With PBEsol Born charges, we obtain for the cell's unreacted O-H bonds (5, held in place) around the step O-H* + SiH2I2 → O-SiH2I* + HI on Q³ α-cristobalite SiO<sub>2</sub>(101) surface (4.9 SiOH nm⁻²) (A<sub>cell</sub> = 1.6 nm²) (remark: not checked against measurements; the product may have lower forms; rough, from few k-points) a summed infrared intensity of their stretches (after the step, field normal to the surface) of 35 km/mol.
With PBEsol Born charges, we obtain for the cell's unreacted Ge-H bonds (9, held in place) around the step SiH3* → SiH* + H2(g) (at two bonded surface atoms (Ge-SiH3 and Ge-H)) on otherwise H-covered Ge(110) (1.4 nm² cell) (remark: not checked against measurements; rough, from few k-points) a summed infrared intensity of their stretches (before the step, field normal to the surface) of 115 km/mol.
Calculations on the cell's unreacted Si-H bonds (7, held in place) around the step Si-H* + Si(nPr)(OMe)3 → Si-Si(nPr)(OMe)2* + MeOH on H-saturated Si(100)-2×1 (two H per dimer, one on each Si) (A<sub>cell</sub> = 1.2 nm²) with PBEsol Born charges (remark: not checked against measurements; the product may have lower forms; rough, from few k-points) yield a summed infrared intensity of their stretches (after the step, field normal to the surface) of 74 km/mol.